Calculated properties

splitting of Sc(C2H5)Br2* into ScBr2* + C2H5* on the mixed aluminum/scandium-terminated Al3Sc(111) surface was studied in harmonic transition-state theory on r2SCAN+rVV10//rev-vdW-DF2 (remark: the same calculation in rev-vdW-DF2 missed its lab check on barriers), where its log10 k_f(200 °C) in s⁻¹ equals 6.7, its log10 k_f(300 °C) in s⁻¹ equals 7.8, its log10 k_f(400 °C) in s⁻¹ equals 8.5 and its log10 of the reverse rate constant in s⁻¹ at 300 °C, per site at unit coverages equals 9.1.
bilayer ZrSe2 in antiparallel alignment as it slides from the AbC AcB to the AbC BaC configuration (sites lettered from the bottom, anions in capitals) was studied in optB86b-vdW (remark: the same calculation in r2SCAN+rVV10 missed its lab check; sensitive to the choice of valence shells), where its shear soliton width (Frenkel-Kontorova model) equals 4.36 nm.
a single gas-phase pair of neutral F and Tc atoms (lowest electronic state found, relative to the separate atoms) was studied in scalar-relativistic MP2 (remark: not checked against measurements), where its two-body interaction energy at 0.3 Å separation equals 2988.9 eV, its two-body interaction energy at 0.35 Å separation equals 2032.3 eV, its two-body interaction energy at 0.4 Å separation equals 1438.5 eV, its two-body interaction energy at 0.45 Å separation equals 1050.5 eV, its two-body interaction energy at 0.5 Å separation equals 778.8 eV and its two-body interaction energy at 0.6 Å separation equals 423.7 eV.
Within transition-state theory on CCSD(T)//PBE0-D3(BJ), the gas-phase reaction Sr(OtBu)2 → Sr(OH)(OtBu) + Me2C=CH2 (remark: not checked against measurements) is found to have a log10 k∞ (s⁻¹) at 200 °C of -15.4, a log10 k∞ (s⁻¹) at 300 °C of -10.5 and a log10 k∞ (s⁻¹) at 400 °C of -6.9.
SiH3SiH2(ads) → SiH3(ads) + SiH2(ads) on Mo3Si(110) with Si termination was studied in r2SCAN+rVV10//rev-vdW-DF2 (remark: not checked against measurements; an adsorbate has partly split), where its energy of reaction with all species adsorbed separately equals -0.28 eV.
the ion-pair process e⁻ + RuI2(CO)2 → [RuI2(CO)]⁻ + [CO]⁺ + e⁻ (gas phase) was studied in ωB97M-V//ωB97X-D3(BJ) (remark: not checked against measurements), where its thermodynamic threshold energy at 0 K equals 12.47 eV.
Within r2SCAN, an O atom (bonded to 3 In; 3.38 Å from the defect) at an O vacancy (charge +2; the missing O was bonded to 4 In; nearest metals In at 2.4 Å, In at 2.5 Å, In at 2.6 Å, In at 3.1 Å and In at 3.2 Å) in amorphous In-Ga oxide (In:Ga = 3:1) (remark: not checked against measurements; a learned potential made the glass; includes a lasting rearrangement of the glass; without the cell's charged background, about 0.2 eV higher per unit of positive charge; with the core hole its sign may differ) is found to have an O 1s XPS binding energy shift (initial-state approximation) referenced to the mean of all O sites in the defect-free film of -0.20 eV and a defect-induced initial-state shift in the O 1s binding energy of the same atom of 0.07 eV.
Within r2SCAN+rVV10, wurtzite AlN co-doped with Mg (16.7% of cation sites) and Ti (16.7% of cation sites) ((0001) film at +3% biaxial strain, one quasi-random Al32Mg8Ti8N48 cell) is found to have an effective number of nearest neighbors of N of 3.8 and an average first-shell bond length of N of 1.937 Å.
Within PBEsol, GeTe (germanium telluride) in #160 (polar rhombohedral structure, in tension along [10-10], other stresses relaxed) (remark: not checked against measurements; the functionals may not fail in the same way) is found to have a critical engineering strain ε_c at peak tensile stress of 1.0 %.
the gas-phase reaction SiH4 → SiH3 + H was studied in a collision-limit estimate on ωB97M(2)//PBE0-D3(BJ) (remark: not checked against measurements), where its log10(k∞,max/s⁻¹) at 200 °C equals -25.3, its log10(k∞,max/s⁻¹) at 300 °C equals -17.9 and its log10(k∞,max/s⁻¹) at 400 °C equals -12.6.
an isolated pair of neutral C and Sb atoms (lowest electronic state found, classical scattering by the repulsive part of the potential, by centre-of-mass energy) was studied in scalar-relativistic LDA (remark: not checked against measurements), where its diffusion cross-section Q⁽¹⁾ at E = 100 eV equals 2.82 Å², its diffusion cross-section Q⁽¹⁾ at E = 300 eV equals 1.61 Å², its diffusion cross-section Q⁽¹⁾ at E = 1000 eV equals 0.771 Å² and its diffusion cross-section Q⁽¹⁾ at E = 3000 eV equals 0.334 Å².
Within RPBE//rev-vdW-DF2, the elementary step HCN* + * → CH* + N* on Ir(111) (remark: not checked against measurements) is found to have an energy of reaction with all species adsorbed separately of -0.80 eV.
Within PBEsol, (Zn, Nb) co-doped layered hexagonal GaN with 33.3% Zn and 16.7% Nb on the cation sites, layers held flat (stress-free, one quasi-random Ga24Zn16Nb8N48 cell) (remark: not checked against measurements) is found to have a cell length a of 3.375 Å and a c-axis length of 4.703 Å.
a Ge dangling bond back-bonded to three O atoms near the GeO2/Ge(001) interface (3.7 Å into the amorphous GeO2 from interface 2, total charge 0, reaction: Ge• + HCl → Ge-Cl + H) was studied in HSE06 (remark: one path at one site in one model; the released atom ends up bonded, not free; an end point may not be fully relaxed; not checked against measurements), where its reaction energy for infinitely separated reactants and products equals 1.19 eV.
gaseous RuBr2(CO)2 (name: dibromodicarbonylruthenium) was studied in CCSD(T)//ωB97X-D3(BJ) (remark: not checked against measurements; a ground state's spin is unsure), where its adiabatic ionisation potential (AIP) equals 9.08 eV.
Within HSE06 (relaxed in HSE06), N on O's site in amorphous In-Ga-Zn oxide (In:Ga:Zn = 1:2:1) (at an O site originally bonded to Ga at 1.88 Å, Ga at 1.93 Å, Ga at 1.98 Å) (remark: a learned potential made the glass; not checked against measurements, and a related check on crystals missed; one site in one model; includes a lasting rearrangement of the glass) is found to have an E_CBM - E(−/0) of 1.26 eV, an E(−/+) - E_VBM of 1.78 eV and an E(−/0) - E_VBM of 1.48 eV.
Within optB88-vdW//r2SCAN+rVV10, (cyclopentadienyl)tris(dimethylamido)hafnium adsorbed on a full inhibitor layer of iodoethane (bound by EtI → C2H5* + I*; 2.7 per nm²) on bare Cu(111) (1.48 nm² cell) (remark: not checked against measurements) is found to have a molecular ΔE_ads (negative for binding) of -0.96 eV.
The reaction O-[C3H9Si]* + Ru(acac)2(CO)2 → O-Ru(acac)(CO)2* + [C3H9Si]acac (Ru(acac)2(CO)2 = bis(acetylacetonato)dicarbonylruthenium) at a full inhibitor layer of (dimethylamino)trimethylsilane (bound by SiMe3(NMe2) + H* → SiC3H9* + C2H7N; 2.8 per nm²) on a-SiO2 (4.1 OH/nm²) (1.45 nm² cell, gas at 10 Pa) was studied in transition-state theory on ωB97M-V//r2SCAN+rVV10 (remark: not checked against measurements; from a constrained structure, not a true saddle; one patch of a glass that a learned potential made; the final products' energy is unknown; the slab has a lower form; with estimated vibrations), where its log10 of the net turnover frequency in s⁻¹ at 150 °C, neglecting competing reactions equals -36.2, its log10 of the net turnover frequency in s⁻¹ at 250 °C, neglecting competing reactions equals -30.1 and its log10 of the net turnover frequency in s⁻¹ at 350 °C, neglecting competing reactions equals -25.9.
gaseous Al(SiCl3)Cl2⁺ (doublet, rearranged, cation of: dichloro(trichlorosilyl)aluminium) was studied in ωB97X-D3(BJ), where its ZPE equals 0.263 eV, its lowest normal-mode frequency (harmonic) equals 21 cm-1 and its highest harmonic frequency equals 726 cm-1.
H3PO4 attack on Si(OH)2F-OH in water with cleavage of the Si-O bond (3 further explicit waters, etchant at 1 mol/L, associative path) was studied in ωB97M-V/SMD//B3LYP-D4 (remark: this method missed its lab check), where its ΔG‡ at 25 °C (maximum rise in G from the reactants or any prior minimum) equals 41.6 kJ mol⁻¹, its log10 of the per-bond transition state theory rate in s⁻¹ at 25 °C in 1 M etchant equals 5.5 and its log_10 of the per-bond second-order Eyring rate constant (M⁻¹ s⁻¹) at 25 °C in the dilute limit equals 5.5.
Within PBEsol on HSE06 geometries, Zn-site Cu next to a Zn-site vacancy in ZnO (zinc oxide) (charge -2, spin 1/2, about Cs symmetry, nucleus: Zn with 4 O at 1.88 to 2.01 Å, 3.16 Å from the atom with the most spin, mean of 2 alike) (remark: the isotropic part lacks core polarization) is found to have an isotropic hyperfine coupling constant of ⁶⁷Zn of -6.37 MHz and a ⁶⁷Zn anisotropic hyperfine constant b (A∥ = a + 2b) of -0.91 MHz.
Within HSE06, Ru on C's site in 3C-SiC in F-43m (neutral) (remark: from a small supercell, whose images affect the defect strongly) is found to have a Ru–Si distance to the 4 nearest Si neighbors of 2.15 Å and a Ru–Si bond-stretching force constant (4 nearest Si neighbours) of 20.2 eV/Å².
the aqueous cleavage of the Si-O bond of Si(OH)3-OSi(OH)3 (a cluster model of SiO2) by HF2⁻ (1 further explicit water, etchant at 1 mol/L, associative path) was studied in ωB97M-V/SMD//B3LYP-D4 (remark: this method missed its lab check; with so few waters the separated reactants lie too high, so the etchant seems too reactive), where its Gibbs energy change ΔG for forming the prereaction complex from the separated reactants at 25 °C equals -9.4 kJ mol⁻¹, its relative Gibbs energy of TS1 (Si-F formation, 25 °C, separated reactants taken as zero) equals 25.8 kJ mol⁻¹, its Gibbs energy of the addition intermediate at 25 °C measured from the isolated reactants equals 12.8 kJ mol⁻¹, its free energy of the second transition state (Si–O bond breaking and hydrogen transfer) with respect to the isolated reactants at 25 °C equals 27.7 kJ mol⁻¹ and its ΔG_PC relative to isolated reactants (T = 25 °C) equals -1.9 kJ mol⁻¹.
Within a collision-limit estimate on ωB97M-V//PBE0-D3(BJ), the gas-phase reaction MoCl2(OH)3 → MoCl(OH)3 + Cl (remark: not checked against measurements) is found to have a log10(k∞,max/s⁻¹) at 200 °C of -11.0, a log10(k∞,max/s⁻¹) at 300 °C of -6.2 and a log10(k∞,max/s⁻¹) at 400 °C of -2.8.
Within harmonic transition-state theory on r2SCAN+rVV10//rev-vdW-DF2, the reaction Nb(Cp)* + H* → Nb* + CpH* on Si-terminated NbSi2(10-12) (remark: the same calculation in rev-vdW-DF2 missed its lab check on barriers; the surface itself rearranges; the saddle has no imaginary mode on a rigid slab; the saddle is only one stage's, and another may be higher; the barrier may be too low, as DFT didn't follow the whole path; DFT didn't follow the whole path) is found to have a log10 of the reverse rate constant in s⁻¹ at 300 °C, per site at unit coverages of -5.2.
Rh(EtCp)(cod) adsorbed on Rh(111) (cod: 1,5-cyclooctadiene) was studied in detailed balance with unit sticking on r2SCAN+rVV10//rev-vdW-DF2 (remark: the same calculation in rev-vdW-DF2 missed its lab check on binding energies; the slab's lower magnetic state isn't used), where its log10(k_d/s⁻¹) for desorption at 200 °C equals -3.0, its log10(k_d/s⁻¹) for desorption at 300 °C equals 0.5 and its log10(k_d/s⁻¹) for desorption at 400 °C equals 3.0.
Within HSE06, Al-site La in YAG (YAG) (on the 16a site with 6 O neighbours at a mean 1.92 Å) (remark: a charge may not be stable) is found to have a zero-phonon line (ZPL) for electron capture at q = +1 of 5.90 eV, a Franck–Condon relaxation energy on electron trapping by the +1 charge state of 1.50 eV, an average phonon energy for electron capture in charge state +1 of 65 meV, a lower bound on the Huang–Rhys factor S for electron capture in charge state +1 of 23.1, a classical barrier for nonradiative electron capture in the +1 charge state of 3.22 eV and an emission peak energy for radiative electron capture in charge state +1 of 4.40 eV.
An O atom (bonded to 2 Ga and 1 Zn; 2.78 Å from the defect) at an O vacancy holding two H (charge +2; as one H on metal and a hydroxyl; the missing O was bonded to 2 In and 1 Ga; nearest metals Ga at 1.7 Å, In at 2.0 Å, In at 2.4 Å, Ga at 3.3 Å and Zn at 3.8 Å) in low-density a-InGaZnO4 (ρ = 4.75 g/cm³) was studied in HSE06 on r2SCAN geometries (remark: such values missed their lab check; a learned potential made the glass), where its ¹⁷O quadrupolar coupling constant C_Q equals 5.55 MHz.
Within rev-vdW-DF2, splitting of Al(CH3)2F* into Al(CH3)F* + CH3* on the mixed aluminum/rhodium-terminated RhAl(110) surface (remark: this method missed its lab check) is found to have an activation barrier relative to the adsorbed reactant of 0.02 eV and an energy of the activated complex relative to the reactant in the gas phase of -1.69 eV.
Within ωB97X-D3(BJ), gaseous Ga(SH) (name: (sulfanyl)gallium) is found to have a ZPE of 0.222 eV.
Within transition-state theory on HSE06-D3(BJ)//r2SCAN+rVV10, tricarbonyl(trimethylenemethane)ruthenium adsorbed on a full inhibitor layer of CF3COOH (bound by CF3COOH + NH2* → C2O2F3* + NH3; 3.4 per nm²), less one molecule per cell, on amorphous Si3N4 with 4.3 NH2 and 4.3 NH per nm² (1.16 nm² cell) (remark: not checked against measurements; one patch of a glass that a learned potential made; the slab has a lower form; with estimated vibrations) is found to have an Arrhenius E_a for molecular desorption at 250 °C of 0.55 eV, a decadic logarithm of the molecular desorption rate constant in s⁻¹ at 150 °C of 11.0, a decadic logarithm of the molecular desorption rate constant in s⁻¹ at 250 °C of 12.2 and a decadic logarithm of the molecular desorption rate constant in s⁻¹ at 350 °C of 13.1.
a pair of neutral Ir atoms in vacuum (lowest electronic state found, the interaction energy over the bare nuclei's repulsion) was studied in scalar-relativistic r2SCAN (remark: not checked against measurements), where its screening function of the repulsive pair potential at 1 Å equals 0.00360.